Computed values

| compound | symmetry | system | theory | mean transverse strain [%] |
|---|---|---|---|---|
| trigonal tellurium | P3_221 | +3.6% uniaxial deformation along [0001] | PBE+D3(BJ) | -1.641 |